First-principles data

* Cd$_{2}$SnO$_{4}$, slab model of the (010) surface, t ≈ 10 Å, outermost Cd atoms replaced with Zn: GGA-PBEsol (remark: doubtful) thickness d from the bottommost to the topmost atom 8.036 Å
* Co$_{3}$NiSi$_{8}$ in Pm$\bar{3}$m, substitutional In impurity at the Si site, substituted fraction x = 1/16: GGA-PBE ΔE$_{sub}$ 1.96 eV
* C15b MgCu$_{4}$Sn, neutral Sn vacancy, 24-atom supercell: GGA-PBEsol mean density of states in a window of roughly ±0.4 eV centred on E$_{F}$ 0.333 states/eV per atom
* MgSiN$_{2}$, slab model of the (110) surface, ca. 10 Å thick, in the ordered crystal's own setting, outermost Mg sites occupied by Ge: HSE06@PBE calculated energy band gap 3.17 eV
* Ba2HfZrO6 in P4/mmm: revPBE calculated energy band gap 3.38 eV
* SrMgCuSb$_{2}$ in P3m1: GGA-PBEsol unit-cell edge length a 4.443 Å, c 7.851 Å
* HfPbSi$_{4}$N$_{8}$ in P1: r²SCAN electron band mass 0.45 m₀
* HfGeSi$_{2}$O$_{8}$ in C2: LDA calculated energy band gap 4.28 eV
* HfMoC in Pnma, neutral Hf self-interstitial, 24-atom supercell, referenced to the pure elements: GGA-PBE (remark: doubtful) formation enthalpy 6.49 eV
* GaBNP in P$\bar{6}$m2: PBE+D3(BJ) atomic volume 14.9 Å^3/atom
* Pt$_{5}$NiGe$_{3}$Si in Amm2: GGA-PBEsol unit-cell edge length a 7.365 Å, unit-cell parameter b 3.463 Å, c 11.95 Å, density 13.96 g/cm³, mean nearest-neighbor separation 2.466 Å, smallest interatomic separation 2.409 Å
* ScVSi$_{2}$ in Pmn2$_{1}$, (100) slab, t$_{film}$ = 7.2 Å: GGA-PBEsol (remark: doubtful: it includes the strain energy of another functional's geometry) surface energy σ 1.93 J/m2